When the (112) face of actinium rhodium silicide AcRhSi$_{3}$ (No. 12) is calculated with DFT (r2SCAN), the surface energy is 1.08 J/m².
When the cobalt nickel silicide CoNi$_{2}$Si$_{6}$ (No. 164) is calculated with DFT (r2SCAN), the shear modulus is 89 GPa and the Young's modulus is 229 GPa.
When the Mg-Rh-Bi compound Mg$_{3}$Rh$_{3}$Bi (No. 166) is calculated with DFT (r2SCAN), the theoretical band gap is 0.00 eV.
We ran DFT (r2SCAN) on the (101) surface of Be7C2N2 (P-4m2) and found that its surface energy is 1.34 J/m².
We ran DFT (r2SCAN) on Os$_{3}$Te$_{2}$Se$_{6}$ (No. 148) (remark: the magnetic order is undecided) and found that its magnetic moment is 0.00 μB per atom.
We ran DFT (r2SCAN) on the hafnium tin oxide Hf$_{2}$SnO$_{5}$ (No. 29) and found that its formation energy is -3.17 eV per atom.
When BaFe$_{2}$(P$_{2}$O$_{7}$)$_{2}$ (No. 2) is calculated with HSE06 (on a learned potential's structures, which DFT didn't relax again where its forces were small, with any size correction from that potential's own relaxations, and in HSE06's lattice), the migration barrier for interstitial H along the easiest path, by HSE06 is 0.51 eV.
We ran hybrid DFT (HSE06) on Mg2Al2S5 (P-3m1) and found that its theoretical least direct gap is 3.16 eV, its density is 2.32 g/cm³ and its energy above competing phases is 25 meV/atom.
When the Mg-Hg-Al compound Mg$_{13}$Hg$_{4}$Al$_{12}$ (No. 217) is calculated with DFT (r2SCAN), the density is 4.15 g/cm³, the energy above competing phases is 114 meV/atom, the cohesive energy is 2.30 eV/atom and the states at Fermi level is 0.27 per eV per atom.
When the Au-Al-Bi compound Au$_{2}$Al$_{3}$Bi (No. 166) is calculated with DFT (r2SCAN), the density is 8.95 g/cm³, the cohesive energy is 3.67 eV/atom and the states at Fermi level is 0.312 per eV per atom.
When the Ba$_{24}$Rh(BO$_{3}$)$_{8}$P$_{7}$(10$\bar{1}$2) surface (No. 164) is calculated with DFT (r2SCAN), the surface energy is 0.79 J/m².
When a neutral S vacancy in CaMgMo6S8 (P1) (S-rich) is calculated with DFT (r2SCAN), the formation energy is 3.59 eV.